the gas-phase reaction AlH2(NiPr2) → AlH2 + NiPr2 was studied in PBE0-D3(BJ), where its r(Al-N), leaving ligand, reactant geometry equals 1.776 angstrom, its Σ(Wiberg-Mayer bond orders) to the leaving ligand equals 1.00, its k_rel (relaxed force constant) of the bond undergoing dissociation equals 378 N/m, its Q_Bader(L), L = leaving ligand, reactant geometry equals -0.78 e and its vertical bond dissociation energy, electronic energy only equals 400 kJ mol⁻¹.